First-principles data

Compound; Space group; Functional; Result
monochlorosilane; Pmn21; LDA; softest optical mode frequency at q = 0 (negative if unstable) 80.26 cm⁻¹
TaNbAgNi; P4mm; PBEsol; enthalpy of formation 0.1 eV per atom